formula  symmetry  method  formation enthalpy [eV per atom]
MgMoO  P4/nmm, #129  DFT-r2SCAN  -1.89
Ba₂MnAuTe₂F₃  P3̄m1, #164  r2SCAN+rVV10  -2.40
WMo₂O₇  P6₃, #173  r2SCAN+rVV10  -2.15
Na₂AuHgSbTe  P6̄m2, #187  r2SCAN+rVV10  -0.42
Mo₅B₃  I4/mcm, #140  DFT-r2SCAN  -0.37
Cu₂Zn₃S₄  P4̄m2, #115  r2SCAN+rVV10  -0.65
Ba₃Ni₃As₄  C2/c, #15  DFT-r2SCAN  -0.89
TeS₄O₁₄  P2₁/c, #14  r2SCAN+D4  -1.20
BiScSnO₅  P2₁2₁2₁, #19  r2SCAN+rVV10  -2.38
V₃SeF₇  C2/c, #15  r2SCAN+U  -2.76
CoGaAl₂  Cm, #8  DFT-r2SCAN  -0.32
Y₂Co₂Se₅  C2/m, #12  r2SCAN+rVV10  -1.27
YFeAsO₆  P1̄, #2  r2SCAN+U+rVV10  -2.16
Mg₁₁Ti₄O₁₆  C2, #5  r2SCAN+U  -2.96
Rb₂CaSc₂Te₅  R3m, #160  DFT-r2SCAN  -1.51
Ti₃Se  Pm3̄n, #223  DFT-r2SCAN  -0.41
MnInO2(BO3)  P-1  r2SCAN+U  -2.12
KCu₂Cl₄F  P1̄, #2  DFT-r2SCAN  -1.32
Y₂NiSnSe₆  P2₁/c, #14  DFT-r2SCAN  -1.23
NiPd11Tl4H3  Pmmm  DFT-r2SCAN  -0.22
NbMoO₂  P2₁/c, #14  DFT-r2SCAN  -2.00
GaNbO₃  Pca2₁, #29  DFT-r2SCAN  -2.35
PdHg4  Im-3m  r2SCAN+rVV10  -0.12
Na2V3O7  C2/m  DFT-r2SCAN  -2.48